Calculated properties

MgZrPtAg [F-43m], (110) surface, 4.6 Å film by HSE06 -> average DOS within approximately ±0.2 eV of the Fermi level 0.696 states/eV per atom
IrCo(10-10) [P-3m1], film thickness 9.2 Å by r²SCAN -> total magnetic moment per atom 1.14 μB per atom
ordered Cd0.4Zn0.6S0.8Se0.2 [Imm2] by PBEsol -> average volume per atom 21.9 A^3/atom
TiMoSe3Te [P3m1], As at the Se position (As_Se) (site 2 of 3), sublattice concentration 1/12 by MACE-MPA-0 (machine-learned potential) (remark: doubtful: it includes the strain energy of another functional's geometry) -> substitutional energy 1.30 eV
Ti6In6PN2 [C2/m] by r²SCAN -> average DOS within approximately ±0.4 eV of the Fermi level 0.531 states/eV per atom, formation energy referenced to the R-3m phases of Ti2In2N and Ti2In2P 19.73 meV per atom
MgPtCu4 [F-43m], Ag at the Mg position (Ag_Mg), sublattice concentration 1/4 by rev-vdW-DF2 -> average DOS within approximately ±0.4 eV of the Fermi level 0.351 states/eV per atom
indium pyrosilicate [C2/m], Zn at the In position (Zn_In), sublattice concentration 1/6 by r²SCAN -> lattice constant a 6.599 Å, b 8.595 Å, cell parameter along the c axis 4.720 Å, mean dopant–neighbour distance over the 6 closest atoms 2.122 Å, change in cell volume per atom -1.127 %
Rh5In6 [Immm] by r²SCAN -> ΔHf -0.50 eV/atom
SrRh6Sn3As [P-6m2], neutral Sn vacancy defect (v_Sn), 33-atom host supercell by r²SCAN -> avg. 1NN radial relaxation around the defect (+ outward, − inward) 0.032 Å, maximum change in position of a host atom 0.286 Å
D019 MoIr3, In at the Ir position (In_Ir), sublattice concentration 1/18 by PBEsol -> average DOS within approximately ±0.4 eV of the Fermi level 0.681 states/eV per atom
Mg4CuGa [C2/c] by SevenNet-0 (machine-learned potential) (remark: without LO-TO splitting) -> highest-frequency Γ mode without LO–TO splitting 237 cm-1
Sc2AuAg3 [P4mm] by r²SCAN -> lattice constant a 3.537 Å, cell parameter along the c axis 8.865 Å
YTaGe [P4/nmm] by PBEsol (remark: without LO-TO splitting) -> highest-frequency Γ mode without LO–TO splitting 211 cm-1
BaI4(100) [P-1], film thickness 11.5 Å by MS1 (remark: doubtful: it includes the strain energy of another functional's geometry) -> E_surf 0.11 J/m^2
Cd2HgZn3Se6 [P3m1], neutral interstitial H atom (H_i), 36-atom host supercell by HSE06 (remark: doubtful) -> total magnetization of the cell 0.500 Bohr magnetons, largest on-site spin moment 0.092 Bohr magnetons
InGa3Se4, neutral Se vacancy (site 2 of 4) in a sheet, 32-atom cell by r²SCAN+rVV10 (remark: doubtful) -> electron affinity (EA) 4.62 eV
ordered Hf2Ir2CoNiAl1.5Ga0.5 [Fmm2] by MACE-MPA-0 (machine-learned potential) -> Debye characteristic temperature from elastic data 228.4 K
Mg10Ag12CdPb [C2/m] by PBEsol -> average DOS within approximately ±0.4 eV of the Fermi level 0.281 states/eV per atom
alpha-molybdenum diboride [P6/mmm] by optPBE-vdW -> average DOS within approximately ±0.4 eV of the Fermi level 0.523 states/eV per atom
ordered Cd0.25Hg0.75S0.25Te0.75 [R3m], In at the Cd position (In_Cd), sublattice concentration 1/4 by optPBE-vdW (remark: doubtful: it includes the strain energy of another functional's geometry) -> substitutional energy 0.36 eV
V6MnCo [P4/mmm], neutral Co vacancy defect (Va_Co), 32-atom host supercell by r²SCAN -> average DOS within approximately ±0.4 eV of the Fermi level 1.023 states/eV per atom
RuSnSe [P21/c] by r²SCAN -> lattice constant a 6.468 Å, b 6.331 Å, cell parameter along the c axis 6.469 Å, density 8.134 g/cm3, mean NN distance 2.500 Å, conventional-cell β 112.9 deg
BaCuSi [P4/nmm], (100) surface, 4.2 Å film by PBEsol (remark: doubtful) -> average DOS within approximately ±0.2 eV of the Fermi level 0.490 states/eV per atom
ordered Rb0.5K0.5PbI3 [R3], Se at the I position (Se_I) (site 1 of 2), sublattice concentration 1/18 by MACE-MPA-0+D3(BJ) (machine-learned potential) -> substitutional energy 1.61 eV
ScIn3Ga4O12 [C2/m] by MACE-MPA-0 (machine-learned potential) -> VRH shear modulus G 70.68 GPa, VRH Young's modulus 185.1 GPa, maximum zone-centre vibrational frequency of the computational cell 623.6 cm-1, formation energy referenced to the P63/mmc phases of InGaO3 and ScGaO3 9.500 meV per atom, Poisson's ratio (Voigt–Reuss–Hill average) 0.310, longitudinal sound velocity vl (polycrystalline) 6.521 km s⁻¹
SrCuAsF(101) [P4/nmm], film thickness 11.0 Å by MS1 -> electron work function 2.75 eV
IrPdSi2 [Pmc21], (010) surface, 18.2 Å film by r²SCAN (remark: doubtful) -> electron work function 4.31 eV
PtCu3 [P63/mmc], (0001) surface, 10.6 Å film by LDA (remark: doubtful: it includes the strain energy of another functional's geometry) -> E_surf 1.85 J/m^2
ReGaSi [P4/nmm] by vdW-DF-C09 -> calculated Eg 0.18 eV
nickel(II) stannate(0001) [R-3], film thickness 9.2 Å by SOGGA -> total magnetic moment per atom 0.40 μB per atom
Fe4CoPdNi2 [I4mm] by PET-OMat-S (machine-learned potential) -> average volume per atom 11.9 A^3/atom
KScSe2, thin (11-20)-oriented layer, film thickness ~14 Å, plane indexed on the ordered lattice, Rb replacing the outermost K atoms by PBEsol -> calculated direct gap Eg,dir 1.373 eV